Calculated properties

We ran LAK on r2SCAN geometries on an O atom (bonded to 1 In, 1 Ga and 2 Zn; 3.64 Å from the defect) at interstitial H (charge -1; as a hydroxyl; nearest metals Zn at 2.6 Å, In at 2.8 Å, Ga at 2.9 Å, Ga at 2.9 Å and In at 3.1 Å) in reduced-density amorphous InGaZnO4 (ρ = 5.53 g cm⁻³) (remark: such values missed their lab check; a learned potential made the glass; it may ionize in a larger cell; metals trap two of the electrons, and in HSE06 such forms are almost never as stable as charge +1) and found that its ¹⁷O quadrupolar coupling constant C_Q is -3.18 MHz.